Relaxed structures from a DFT study of interstitial Cu at the As core of the 90° Shockley partial in AlAs (F-43m)

They can include metastable forms and reference structures, such as a clean host or a free molecule. Learned potentials proposed many of the starting structures, and made any amorphous part.

The defect in the dipole's cell (Al288As288Cu, charge -3), relaxed in r2SCAN:
577
Lattice="19.6482 -19.728 0.0167 22.0094 19.728 -0.0284 0 0 16.0645" pbc="T T T"
As 20.433 -16.87 0.026
Al 22.723 -16.024 0.022
As 15.601 -13.691 0.014
As 22.628 -13.561 0.01
Al 17.936 -12.809 0.013
As 10.978 -10.282 0.01
As 17.95 -10.327 0.008
Al 20.278 -9.48 0.005
As 20.335 -7.013 0.006
Al 22.658 -6.167 0.003
Al 8.619 -6.128 0.012
As 36.353 -3.81 0.024
As 8.533 -3.67 0.018
As 22.786 -3.707 0.008
Al 3.84 -2.867 0.014
Al 18.214 -2.883 0.003
Al 25.112 -2.861 0.006
As 18.571 -0.439 -0.002
As 25.376 -0.406 0.023
Al 1.159 0.4 0.047
Al 7.946 0.408 0.039
Al 20.893 0.411 0.001
Al 27.697 0.439 0.031
As 35.224 2.72 0.017
As 21.178 2.865 -0.004
As 28.129 2.883 0.001
Al 37.663 3.52 0
Al 23.508 3.704 0.002
Al 30.514 3.679 -0.014
Al 16.68 3.751 -0.008
As 16.751 6.191 -0.012
As 23.626 6.166 -0.007
As 30.6 6.154 -0.01
Al 32.954 6.947 -0.013
Al 19.048 6.996 -0.014
Al 25.956 6.99 -0.003
As 25.998 9.455 -0.01
Al 21.374 10.276 -0.016
Al 28.325 10.281 -0.008
As 21.344 12.729 -0.017
As 28.308 12.747 -0.015
Al 16.743 13.485 -0.005
Al 23.647 13.562 -0.017
As 23.547 16.015 -0.017
Al 18.943 16.89 0.001
As 38.066 -0.469 0.054
As 3.494 -0.418 0.088
Al 34.467 0.33 0.062
Al 13.967 0.616 0.252
Al 11.647 0.613 1.365
Al 12.197 -6.073 1.95
As 12.265 -3.586 1.858
Al 39.354 0.347 1.917
Al 31.119 0.396 1.923
As 10.959 2.939 1.921
As 16.945 -16.909 2.017
Al 19.247 -16.045 2.017
As 19.154 -13.581 2.015
As 26.064 -13.511 1.989
Al 14.452 -12.799 2.017
Al 21.466 -12.744 2.012
As 14.469 -10.306 2.009
As 21.451 -10.282 2.01
As 28.338 -10.254 1.987
Al 16.803 -9.471 2.015
Al 30.65 -9.485 1.993
Al 9.825 -9.411 2.025
Al 23.76 -9.436 2.007
As 30.646 -7.052 1.993
As 16.857 -6.997 2.019
As 23.807 -6.98 2.006
As 9.848 -6.914 2.017
Al 32.965 -6.34 1.979
Al 19.196 -6.173 2.015
Al 26.122 -6.147 2
As 32.953 -3.934 1.951
As 5.055 -3.67 2.03
As 19.331 -3.71 2.024
As 26.235 -3.692 2.003
Al 35.188 -3.05 2.041
Al 21.674 -2.867 2.02
Al 28.558 -2.871 1.995
Al 14.704 -2.828 1.985
As 21.971 -0.414 2.036
As 28.803 -0.415 2.031
Al 17.532 0.398 2.031
Al 24.315 0.431 2.048
As 31.68 2.82 1.997
As 4.229 2.873 2.007
As 17.755 2.858 2
As 24.65 2.884 2.016
Al 34.102 3.595 2.016
Al 20.057 3.696 2.007
Al 27.015 3.695 2.037
Al 6.486 3.768 1.966
Al 13.225 3.8 1.965
As 34.114 6.092 2.009
As 13.289 6.236 1.992
As 20.172 6.155 1.996
As 27.115 6.167 2.011
Al 8.711 7.034 1.952
Al 15.602 6.984 1.995
Al 22.482 6.994 2.001
Al 29.464 6.968 2.024
As 15.618 9.422 1.993
As 22.526 9.455 1.995
As 29.507 9.456 2.003
Al 17.919 10.237 1.995
Al 24.842 10.291 1.998
As 17.898 12.678 1.998
As 24.825 12.753 1.995
Al 20.181 13.539 1.994
Al 27.143 13.595 1.997
As 20.088 15.983 1.991
Al 22.361 16.841 1.992
As 22.053 19.29 2.005
Al 7.376 -2.79 2.061
As 15.259 -0.43 2.06
Al 4.676 0.428 2.07
As 7.055 -0.338 2.184
As 34.679 -0.642 2.369
As 32.458 -0.64 3.672
As 11.791 -0.392 3.674
Al 11.209 -2.766 3.927
Al 9.86 3.799 3.95
As 20.433 -16.855 4.028
Al 22.733 -16.019 4.03
As 15.676 -13.575 4.022
As 22.63 -13.558 4.02
Al 17.998 -12.749 4.023
Al 24.929 -12.718 4.011
As 10.984 -10.279 4.031
As 17.983 -10.284 4.019
As 24.905 -10.261 4.011
Al 20.305 -9.456 4.018
Al 13.313 -9.422 4.01
Al 27.211 -9.436 4
As 20.357 -6.995 4.016
As 27.238 -6.988 4.005
As 13.34 -6.927 3.99
Al 22.678 -6.151 4.014
Al 29.551 -6.193 4.002
Al 15.699 -6.138 4.025
Al 8.694 -6.013 4.029
As 36.342 -3.808 4.044
As 15.8 -3.669 4.036
As 22.815 -3.696 4.015
As 29.603 -3.749 4.007
As 8.73 -3.496 4.038
Al 31.923 -3.042 3.95
Al 3.82 -2.868 4.029
Al 18.182 -2.866 4.026
Al 25.144 -2.849 4.021
As 3.477 -0.416 4.03
As 25.47 -0.404 4.032
As 38.348 -0.437 3.998
Al 1.15 0.419 4.02
Al 14.084 0.387 4.035
As 28.182 2.844 4.04
As 35.46 2.849 3.986
As 14.31 2.862 3.959
As 21.182 2.87 4.016
As 7.561 3.023 4
Al 16.611 3.678 3.997
Al 23.512 3.714 4.021
Al 37.788 3.686 3.987
As 16.718 6.134 3.999
As 30.631 6.094 4.033
As 9.855 6.245 3.953
As 23.634 6.179 4.009
Al 12.153 7.034 3.994
Al 19.023 6.961 4.003
Al 25.964 7.012 4.012
Al 32.966 6.954 4.02
As 19.063 9.413 4
As 12.153 9.469 3.993
As 26.02 9.483 4.004
Al 14.471 10.225 3.999
Al 21.362 10.262 4.003
Al 28.353 10.324 4.005
As 14.461 12.657 3.996
As 21.337 12.718 4.002
As 28.371 12.81 3.999
Al 16.752 13.481 4.007
Al 23.638 13.558 4.001
As 23.535 16.013 4.002
Al 18.936 16.828 3.992
As 18.536 -0.421 4.09
Al 20.868 0.416 4.053
Al 27.855 0.37 4.14
Al 36.05 0.428 4.059
Al 30.587 3.591 4.054
Al 8.067 0.628 4.271
Al 10.379 0.615 5.385
As 10.974 2.951 5.937
As 16.961 -16.857 6.043
Al 19.277 -16.029 6.041
As 19.169 -13.564 6.036
As 26.063 -13.508 6.034
Al 14.496 -12.75 6.029
Al 21.48 -12.737 6.032
As 14.488 -10.271 6.016
As 21.457 -10.275 6.027
As 28.347 -10.25 6.006
Al 16.823 -9.454 6.026
Al 30.657 -9.46 6.016
Al 9.826 -9.411 6.037
Al 23.765 -9.432 6.017
As 16.872 -6.99 6.02
As 23.81 -6.977 6.02
As 30.661 -7.023 6.017
As 9.846 -6.916 6.036
Al 32.972 -6.259 6.017
Al 19.209 -6.169 6.022
Al 12.194 -6.073 6.02
Al 26.126 -6.147 6.015
As 32.958 -3.825 6.015
As 5.036 -3.697 6.024
As 19.344 -3.712 6.019
As 26.251 -3.699 6.017
As 12.254 -3.583 6.022
Al 21.687 -2.869 6.02
Al 35.201 -2.919 6.021
Al 7.344 -2.806 6.029
Al 28.558 -2.807 6.014
As 29.168 -0.456 6.012
As 22.011 -0.421 6.029
As 35.035 -0.448 6.036
Al 32.659 0.324 6.007
Al 24.338 0.426 6.019
Al 39.394 0.417 6.026
As 31.928 2.739 6.013
As 4.215 2.884 6.029
As 17.723 2.855 6.014
As 24.658 2.885 6.021
Al 34.259 3.641 6.017
Al 13.261 3.738 5.976
Al 20.039 3.685 6.015
Al 27.022 3.705 6.023
Al 6.484 3.77 6.032
As 20.163 6.146 6.012
As 34.181 6.126 6.016
As 13.284 6.19 5.99
As 27.116 6.176 6.016
Al 8.716 7.032 5.972
Al 15.592 6.969 6.004
Al 22.474 6.987 6.012
Al 29.466 6.974 6.018
As 15.617 9.411 6.001
As 22.522 9.447 6.009
As 29.507 9.461 6.011
Al 17.919 10.227 6.007
Al 24.836 10.282 6.008
As 17.903 12.67 6.006
As 24.818 12.741 6.005
Al 20.182 13.545 6.008
Al 27.134 13.577 6
As 20.085 16.003 6.011
Al 22.366 16.852 6.011
As 22.089 19.314 6.027
Al 14.663 -2.804 6.064
As 6.781 -0.406 6.099
Al 4.513 0.424 6.065
Al 17.351 0.409 6.081
As 14.968 -0.355 6.189
As 10.235 -0.404 7.679
Al 10.849 -2.787 7.937
Al 27.844 0.366 7.887
As 15.679 -13.558 8.047
As 22.633 -13.555 8.043
Al 18.004 -12.738 8.047
Al 24.92 -12.688 8.031
As 10.987 -10.288 8.045
As 17.982 -10.273 8.04
As 24.899 -10.241 8.028
Al 13.32 -9.447 8.03
Al 20.306 -9.45 8.036
Al 27.21 -9.436 8.016
As 13.37 -6.969 8.007
As 20.351 -6.989 8.035
As 27.233 -6.991 8.024
Al 15.721 -6.161 8.031
Al 22.674 -6.153 8.029
Al 29.544 -6.199 8.03
Al 8.62 -6.125 8.045
As 29.587 -3.759 8.021
As 36.33 -3.807 8.002
As 15.853 -3.703 8.027
As 22.805 -3.696 8.03
Al 3.85 -2.862 8.045
Al 18.215 -2.881 8.032
Al 25.135 -2.852 8.012
As 18.566 -0.438 8.025
As 25.46 -0.406 8.005
Al 20.886 0.413 8.021
Al 36.01 0.414 8.036
As 28.197 2.839 7.999
As 35.48 2.844 8.043
As 7.622 2.887 8.013
As 21.172 2.867 8.023
As 14.391 3.015 8.011
Al 30.616 3.574 7.999
Al 23.503 3.707 8.018
Al 37.799 3.706 8.034
Al 9.875 3.782 7.951
Al 16.676 3.754 8.024
As 30.64 6.083 8
As 9.848 6.226 7.977
As 16.748 6.194 8.018
As 23.622 6.169 8.02
Al 32.978 6.937 8.023
Al 12.154 7.006 7.998
Al 19.047 6.991 8.021
Al 25.95 6.996 8.018
As 12.151 9.446 8.002
As 19.077 9.437 8.017
As 25.997 9.461 8.018
Al 14.468 10.213 8.006
Al 21.375 10.275 8.016
Al 28.324 10.287 8.015
As 14.457 12.646 8.005
As 21.351 12.729 8.013
As 28.308 12.752 8.014
Al 16.746 13.48 8.002
Al 23.652 13.565 8.015
As 23.557 16.021 8.013
Al 18.925 16.827 8.021
As 20.438 -16.851 8.058
Al 22.732 -16.017 8.055
As 8.533 -3.667 8.052
Al 31.9 -3.04 8.07
As 3.512 -0.412 8.114
As 38.325 -0.433 8.058
Al 1.191 0.426 8.067
Al 7.946 0.411 8.072
As 32.402 -0.646 8.298
Al 13.965 0.617 8.287
Al 11.646 0.614 9.4
As 34.618 -0.611 9.744
As 12.266 -3.586 9.892
As 26.061 -13.515 10.024
As 14.472 -10.295 10.046
As 21.456 -10.274 10.045
As 28.334 -10.261 10.023
Al 16.809 -9.462 10.05
Al 30.648 -9.494 10.03
Al 23.763 -9.435 10.042
As 30.639 -7.066 10.036
As 23.802 -6.98 10.039
As 9.848 -6.914 10.049
Al 32.958 -6.343 10.049
Al 19.2 -6.168 10.046
Al 26.115 -6.153 10.031
Al 12.198 -6.074 9.984
As 26.219 -3.699 10.029
Al 35.148 -3.014 9.98
Al 21.679 -2.866 10.038
Al 28.539 -2.883 10.033
Al 14.706 -2.828 10.019
As 21.98 -0.414 10.041
As 28.771 -0.426 9.992
Al 24.327 0.427 10.007
Al 39.456 0.443 10.017
As 4.223 2.874 10.046
As 10.957 2.94 9.953
As 17.754 2.858 10.03
As 24.652 2.881 10.019
Al 34.175 3.532 10.042
Al 20.056 3.695 10.037
Al 27.017 3.689 9.995
Al 6.483 3.765 10.001
Al 13.224 3.801 9.997
As 34.139 6.052 10.032
As 13.288 6.237 10.023
As 20.172 6.155 10.031
As 27.116 6.163 10.015
Al 8.709 7.029 9.987
Al 15.6 6.987 10.025
Al 22.481 6.993 10.03
Al 29.465 6.967 10.001
As 15.617 9.426 10.021
As 22.526 9.455 10.027
As 29.508 9.455 10.013
Al 17.918 10.238 10.021
Al 24.841 10.291 10.027
As 17.899 12.681 10.011
As 24.825 12.755 10.028
Al 20.184 13.534 10.019
Al 27.143 13.597 10.028
As 20.096 15.987 10.012
Al 22.371 16.841 10.019
As 22.101 19.3 10.025
As 16.975 -16.845 10.074
Al 19.286 -16.019 10.071
As 19.172 -13.559 10.057
Al 14.462 -12.784 10.056
Al 21.482 -12.734 10.051
Al 9.827 -9.412 10.051
As 16.86 -6.99 10.053
As 32.926 -3.943 10.071
As 5.056 -3.667 10.064
As 19.335 -3.707 10.052
Al 7.376 -2.788 10.095
As 15.26 -0.431 10.093
Al 4.674 0.43 10.11
Al 17.533 0.397 10.063
Al 31.1 0.361 10.073
As 31.728 2.782 10.054
As 7.053 -0.337 10.218
As 11.791 -0.392 11.708
Al 24.922 -12.728 12.049
As 24.891 -10.274 12.048
Al 27.195 -9.457 12.036
Al 13.309 -9.428 12.048
As 20.35 -6.999 12.05
As 27.203 -7.016 12.043
As 13.34 -6.931 12.026
Al 22.669 -6.156 12.046
Al 29.512 -6.243 12.044
As 36.332 -3.797 11.987
As 22.799 -3.7 12.045
Al 25.123 -2.858 12.039
Al 11.209 -2.766 11.961
Cu 34.12 -0.507 11.994
As 38.429 -0.456 12.007
As 25.395 -0.405 12.033
Al 27.722 0.431 12.019
As 14.312 2.862 11.991
As 21.186 2.866 12.043
As 28.133 2.878 12.029
As 7.56 3.021 12.034
Al 16.614 3.676 12.029
Al 23.516 3.708 12.033
Al 30.516 3.674 12.022
Al 9.859 3.797 11.984
As 16.72 6.133 12.028
As 30.604 6.149 12.027
As 9.854 6.242 11.988
As 23.637 6.173 12.034
Al 32.96 6.941 12.026
Al 12.153 7.029 12.028
Al 19.023 6.966 12.037
Al 25.968 7.004 12.026
As 19.059 9.421 12.033
As 12.153 9.462 12.029
As 26.021 9.477 12.029
Al 14.474 10.211 12.036
Al 21.361 10.262 12.034
Al 28.353 10.321 12.022
As 14.469 12.637 12.041
As 21.333 12.719 12.034
As 28.37 12.808 12.026
Al 16.748 13.49 12.012
Al 23.635 13.556 12.033
As 23.529 16.013 12.036
Al 18.936 16.802 12.018
As 20.43 -16.86 12.085
Al 22.73 -16.025 12.075
As 15.67 -13.57 12.066
As 22.624 -13.565 12.061
Al 17.995 -12.75 12.066
As 10.983 -10.289 12.056
As 17.978 -10.287 12.056
Al 20.3 -9.459 12.053
Al 15.699 -6.141 12.06
Al 8.693 -6.013 12.06
As 29.532 -3.814 12.051
As 15.803 -3.672 12.07
As 8.729 -3.496 12.071
Al 31.823 -3.055 12.06
Al 3.816 -2.87 12.064
Al 18.186 -2.868 12.057
As 31.856 -0.655 12.09
As 3.471 -0.418 12.069
As 18.548 -0.423 12.118
Al 1.141 0.414 12.082
Al 14.086 0.388 12.069
Al 20.883 0.412 12.071
As 35.454 2.853 12.07
Al 37.787 3.699 12.062
Al 36.212 0.5 12.153
Al 8.063 0.625 12.308
Al 10.377 0.612 13.418
As 28.345 -10.255 14.041
As 32.996 -3.845 14.043
Al 35.276 -3.009 14.04
As 31.653 2.814 14.03
As 10.976 2.948 13.97
As 17.73 2.855 14.046
Al 13.262 3.735 14.009
Al 20.047 3.683 14.047
Al 26.992 3.712 14.045
As 20.167 6.146 14.043
As 34.109 6.068 14.038
As 13.286 6.186 14.023
As 27.108 6.18 14.044
Al 8.714 7.028 14.007
Al 15.596 6.96 14.036
Al 22.481 6.982 14.043
Al 29.449 6.998 14.038
As 15.623 9.398 14.034
As 22.523 9.444 14.04
As 29.501 9.476 14.038
Al 17.914 10.245 14.038
Al 24.839 10.275 14.039
As 17.887 12.694 14.036
As 24.815 12.735 14.037
Al 20.174 13.546 14.041
Al 27.132 13.569 14.032
As 20.071 15.995 14.048
Al 22.35 16.848 14.046
As 16.922 -16.927 14.096
Al 19.235 -16.062 14.095
As 19.144 -13.594 14.076
As 26.062 -13.512 14.07
Al 14.444 -12.808 14.074
Al 21.459 -12.755 14.071
As 14.465 -10.314 14.054
As 21.442 -10.29 14.063
Al 16.801 -9.481 14.064
Al 30.656 -9.469 14.052
Al 9.825 -9.412 14.061
Al 23.751 -9.442 14.053
As 16.862 -7.01 14.055
As 23.791 -6.986 14.056
As 30.661 -7.034 14.051
As 9.846 -6.916 14.065
Al 32.975 -6.271 14.057
Al 19.199 -6.181 14.058
Al 26.105 -6.155 14.051
Al 12.194 -6.073 14.052
As 5.032 -3.703 14.058
As 19.337 -3.721 14.054
As 26.204 -3.7 14.058
As 12.255 -3.583 14.054
Al 21.679 -2.876 14.056
Al 28.516 -2.872 14.053
Al 7.34 -2.809 14.063
Al 14.666 -2.804 14.096
As 35.348 -0.606 14.071
As 6.775 -0.409 14.136
As 22.003 -0.427 14.065
As 28.72 -0.411 14.072
Al 4.505 0.417 14.107
Al 17.363 0.408 14.112
Al 24.321 0.432 14.056
Al 31.048 0.387 14.056
As 4.218 2.878 14.068
As 24.642 2.885 14.05
Al 34.085 3.559 14.059
Al 6.485 3.766 14.067
As 22.05 19.302 14.071
As 14.977 -0.355 14.22
Al 39.303 0.321 14.184
As 10.235 -0.406 15.711
Al 27.21 -9.429 16.046
As 13.368 -6.973 16.038
As 29.622 -3.729 16.046
Al 31.932 -2.947 16.032
Al 10.849 -2.788 15.968
As 32.135 -0.486 16
As 7.625 2.884 16.046
As 14.394 3.015 16.043
Al 9.877 3.78 15.984
As 9.848 6.223 16.01
Al 12.154 7.001 16.031
As 12.152 9.439 16.036
As 19.074 9.445 16.046
Al 14.472 10.193 16.037
As 14.469 12.618 16.028
Al 24.916 -12.689 16.062
As 24.899 -10.24 16.06
Al 13.315 -9.452 16.061
As 27.239 -6.979 16.053
Al 15.718 -6.165 16.063
Al 29.551 -6.181 16.052
As 15.853 -3.706 16.06
